compound	case	method	remark	result
Sb-site-doped InSb (F-43m) with 9.0×10²⁰ S atoms per cm³ (6.25% of that sublattice)	non-SOC calculation, ordered array of charge-neutral dopants, undoped r2SCAN+rVV10 cell parameters	HSE06 on r²SCAN geometries	not checked against measurements	impurity scattering potential for electrons (rms matrix element times cell volume) at q = 0.96 Å⁻¹ and 0.72 eV from the conduction band edge 110 eV Å³
BaTiO<sub>3</sub>-based perovskite alloy with 1 La on the Ba sublattice and 1 Ga on the Ti sublattice per 8 formula units	unstressed R3m structure, one quasi-random configuration, a ≤ b ≤ c in pseudocubic notation	r²SCAN+rVV10	not checked against measurements	unit cell parameter a 3.983 Å; lattice parameter b 3.983 Å; c lattice parameter 3.983 Å; cell volume divided by the number of formula units 63.17 Å^3; ⟨B–X–B⟩ angle (B = octahedral cation, X = bridging anion) 173.8 deg; maximum lattice angle deviation from 90° 0.1 deg
clean rutile SnO<sub>2</sub> (110) surface	ordered monolayer of the amine C4H11N (R-NH2 → RNH2*, R = butyl), molecules packed at 4.66 per nm², 2 to a cell	rev-vdW-DF2	not checked against measurements; sensitive to the slab's thickness; not every molecule is bonded to the surface	per-molecule reaction energy ΔE<sub>r</sub> (from the uncoated surface and gaseous reactant, ΔE<sub>r</sub> < 0 favorable) -1.54 eV; reaction energy per unit area relative to the uncoated surface and gas-phase molecules (negative = favorable) -7.2 eV/nm²
amorphous In-Ga oxide (In:Ga = 1:5)	metal with a share of the trapped electrons at interstitial H (charge -1; with two electrons trapped on metals)	LAK ΔSCF on r²SCAN geometries	not checked against measurements; a learned potential made the glass; some sites may ionize in a larger cell; most sites include a lasting rearrangement of the glass; most sites are probably less stable than at charge +1	In 3d XPS BE shift variability between sites where the probed atom is In (1 SD, n = 23) 0.20 eV
amorphous InGaZnO4 with 6.9 OH per nm²	gain peak (mostly the O-H stretch of hydrogen-bonded OH bonded to two Zn) in the infrared difference spectrum (after less before, reacting groups only, field normal to the surface, 20 cm-1 line width) of the step O-MoO2Cl* + H2O → O-MoO2(OH)* + HCl (earlier: MoO2Cl2 binds at O-H and loses Cl as HCl), 1.2 nm² cell	r²SCAN+rVV10	such values missed their lab check in r2SCAN+rVV10; one small patch, and a learned potential made the glass; the product may have lower forms	harmonic vibrational wavenumber ν̃ 3743 cm^-1
bare monoclinic HfO2(001)	Si atom (bonded to 3 H and N, and to O and Hf of the surface) of intact adsorbed trisilylamine, coverage 0.95 per nm²	r²SCAN on r²SCAN+rVV10 geometries	the surface is metastable, as it has a lower form; at best metastable, as a reacted form is lower; a bond of the surface opens	Bader atomic charge q(Si) in the electronic ground state 2.93 e; Bader charge on Si in the core-hole state, including the charge of the hole 2.40 e; extra electrons in the adsorbate's Bader volumes with the core hole relative to the ground state (overestimate of charge transfer) 0.36
[Ir(C<sub>3</sub>H<sub>4</sub>N<sub>2</sub>)(H<sub>2</sub>O)<sub>5</sub>]³⁺ complex in water	octahedral, singlet, ligand bound by 1 ring N, protonated at ring N; ligand, in any protonation state: imidazole	ωB97M-V/SMD//B3LYP-D4 with no outer waters	-	ε<sub>HOMO</sub> -9.613 eV; LUMO eigenvalue (state may have diffuse character) 0.251 eV; Gibbs energy of solvation in a continuum solvent -1821.4 kJ mol⁻¹; dipole moment (origin at the center of mass) 6.22 D
the reaction MoO2Cl2* → MoO2Cl* + Cl* on Si-terminated tetragonal MoSi2(112) precovered with 4.0 N(CH3)2 per nm²	1.24 nm² cell	harmonic transition-state theory on optB88-vdW//rev-vdW-DF2	the same calculation in rev-vdW-DF2 missed its lab check on clean surfaces' barriers; the saddle has no imaginary mode on a rigid slab; the surface itself rearranges; any barrier to entering the layer is left out; may be too fast, as any rise to the separated fragments isn't counted	log10 of the reactive sticking coefficient at 300 °C, neglecting site blocking by the layer 0.0
α-cristobalite SiO<sub>2</sub>(101) surface with 4.9 single silanols/nm²	etch step (*O)2(*S)SiF + HF(g) + NH3(g) → (*O)2SiF2 + *SH + NH3(g) (HF breaking the Si-S back bond, with NH3 as the proton's relay; S in place of one of the site's O neighbours), simulation cell of 1.63 nm²	HSE06-D3(BJ)//r²SCAN+rVV10	r2SCAN+rVV10 missed its lab check on barriers	ΔE‡ measured from the separated reactants -0.45 eV; E(TS) − E(adsorbed products) 0.32 eV
gaseous HfCl2(NMe2)2	name: dichlorobis(dimethylamido)hafnium	binary-encounter-Bethe (BEB) theory on G0W0 levels//ωB97X-D3(BJ)	not checked against measurements	maximum total EI cross section 28.3 Å²; peak position of the electron-impact ionization cross section 72 eV
calcium- and titanium-codoped wurtzite GaN, with 8.33% and 8.33% of cation sites occupied, respectively	(0001) film, ε<sub>xx</sub> = ε<sub>yy</sub> = +2%, single SQS cell (Ga<sub>40</sub>Ca<sub>4</sub>Ti<sub>4</sub>N<sub>48</sub>), lowest unconstrained switching pathway found, 48 f.u. switched	DFT (PBEsol)	not checked against measurements	transition-state energy for polarization switching, relative to the initial polar state 77.4 meV per formula unit
α-aluminum(III) oxide	pair made of zirconium at the aluminum position and magnesium at the aluminum position, charge +1, spin 1/2, about C1 symmetry, nucleus: Al with 6 O at 1.85 to 1.96 Å, 1.94 Å from the atom with the most spin	r²SCAN on HSE06 geometries	the isotropic part lacks core polarization	isotropic ²⁷Al HFCC -13.0 MHz; ²⁷Al anisotropic hyperfine constant b (A∥ = a + 2b) 0.63 MHz
Ge(100)-2×1 surface saturated with H–Ge–Ge–OH dimers, all oriented the same way within a row	surface O atom (bonded to H and Ge, and to In of the adsorbate; 0.3 Å above the adsorbate-free surface's top heavy atom) beside reacted InMe3 (split into C2H6In (on O) and CH3 (on Ge)), surface concentration Γ = 0.78 nm⁻²	r²SCAN+rVV10	other products may be lower	internuclear distance of the oxygen-hydrogen bond 0.96 Å; internuclear distance of the oxygen-germanium bond 1.89 Å; O–In(ads) bond length 2.29 Å
clean (111) surface of Rh	reaction OMe* → H2C=O* + H* (ligand's decomposition on a metal; following MeOH → OMe* + H), A = 0.99 nm² per surface cell	transition-state theory on rev-vdW-DF2//r²SCAN+rVV10	its electronic state is in doubt; r2SCAN+rVV10's magnetism here may be an artefact	log10 of the rate coefficient for crossing the barrier, in s⁻¹, at 100 °C 6.5; log10 of the rate coefficient for crossing the barrier, in s⁻¹, at 200 °C 7.8; log10 of the rate coefficient for crossing the barrier, in s⁻¹, at 300 °C 8.6; log10 of the rate coefficient for crossing the barrier, in s⁻¹, at 400 °C 9.2
magnesium- and titanium-codoped wurtzite AlN, with 16.7% and 16.7% of cation sites occupied, respectively	(0001) film, ε<sub>xx</sub> = ε<sub>yy</sub> = +1%, single SQS cell (Al<sub>32</sub>Mg<sub>8</sub>Ti<sub>8</sub>N<sub>48</sub>), lowest unconstrained switching pathway found, 48 f.u. switched	DFT (PBEsol)	not checked against measurements	transition-state energy for polarization switching, relative to the initial polar state 61.9 meV per formula unit
intermediate of the gas-phase ligand exchange Ni(CH2CHCH2)Cp + Ga(CH3)3 → Ni(CH3)Cp + Ga(CH2CHCH2)(CH3)2	S = 0, new bonds formed and old bonds not yet broken	ωB97X-D3(BJ)	-	Ga–C separation for the bond created by the reaction 2.44 Å; Mayer bond index of the Ga-C bond that the reaction creates 0.42
interphase-boundary diffusion of Zr along coincidence-matched Ru(0001)/Ti-terminated TiN(111)	periodic interface cell with 16:13 surface cells, 13.9° between the lattices, TiN strain 0.3% × 0.3%	DFT (PBEsol)	the same calculation in r2SCAN missed its lab check; an idealized interface	segregation energy from the Ru lattice interior, most stable bulk site as reference (negative = stable segregation) -0.32 eV
orthorhombic lead(II) zirconate	germanium at the zirconium position	hybrid DFT (HSE06)	the host's gap is unsure	(0/2-) level relative to the valence band maximum 3.22 eV; (0/2-) level's depth below the conduction band minimum 0.70 eV
interstitial H in amorphous In-Ge-O with an In/Ge atomic ratio of 5/1	sample #5 (155 atoms), Fermi level at the CBM, relative to ½H<sub>2</sub>	DD-PBE0	a learned potential made the glass; not checked against measurements	defect formation energy at the lowest-energy site, q = +1 -1.13 eV; lowest formation energy over sites at charge -1, considering only hydride configurations at -1 0.54 eV
β-trisilicon tetranitride	pair made of the nitrogen vacancy and hafnium at the silicon position, 3-fold Si-coordinated N site, mean distance 1.73 Å, total magnetic moment 0 μB for q = +1 and 1 μB for q = 0	DFT (r2SCAN)	such barriers missed their lab check, and real ones can be far lower	activation barrier for capture of an electron at charge +1, Marcus model 2.22 eV; classical barrier to hole trapping by the defect in charge state 0, from configuration-coordinate curves 0.23 eV; hole capture barrier from Marcus theory (initial charge state 0) 0.17 eV
interstitial Mo in amorphous TeO<sub>2</sub>	in charge state +3, E<sub>F</sub> = (E<sub>VBM</sub> + E<sub>CBM</sub>)/2, averaged over the most favourable site per cell	DD-PBE0 on r²SCAN geometries	not checked against measurements; a learned potential made the glass	solution energy with a gas-phase Mo atom as reference -6.70 eV
the aqueous cleavage of the Si-O bond of Si(OSiH3)3-OSiH3 (a cluster model of SiO2) by F⁻ with NH4⁺	3 further explicit waters, etchant at 1 mol/L, its parts already together, associative path	B3LYP-D4/C-PCM	this method missed its lab check	free energy difference at 25 °C between the two points that fix the ωB97M-V barrier (upper minus lower) 91.4 kJ mol⁻¹
gas-phase ligand exchange between WHBr<sub>4</sub> and BH<sub>3</sub> to form WH<sub>2</sub>Br<sub>3</sub> and BH<sub>2</sub>Br	-	transition-state theory with Eckart tunneling on ωB97M-V//ωB97X-D3(BJ) (ωB97X-V for some structures)	not checked against measurements; a far lower saddle may exist; overstated, as the saddle lies below the reactants; another path may be far faster; strong spin-orbit coupling is left out	base-10 logarithm of the high-pressure-limit probability of reaction per collision at 100 °C -0.5; base-10 logarithm of the high-pressure-limit probability of reaction per collision at 200 °C -1.3; base-10 logarithm of the high-pressure-limit probability of reaction per collision at 300 °C -1.9; base-10 logarithm of the high-pressure-limit probability of reaction per collision at 400 °C -2.2
InAs (001) (beta2(2x4) reconstruction, otherwise clean)	reaction AsH3(g) + CH3* → AsH2* + CH4(g) (exchange with a surface group; the molecule's H atom bonds to the surface group's C atom, and the rest of the molecule stays on the surface) at a surface In atom at the trench's edge, H adsorbed on a neighbouring As atom, 2.96 nm² slab cell	rev-vdW-DF2//r²SCAN+rVV10	not checked against measurements	pre-reaction adsorption energy, negative when bound -0.44 eV; net reaction energy including product desorption, from separated reactants to separated products -0.74 eV; reaction energy at the most stable site found, from separated reactants to separated products -1.15 eV; E<sub>rxn</sub> with the gaseous product still adsorbed, relative to the separated reactants -0.92 eV; energy of desorption of the gaseous product 0.18 eV